Computed values

With r2SCAN meta-GGA, we obtain for ScTi2N [Cmmm] a bulk modulus of 126 GPa.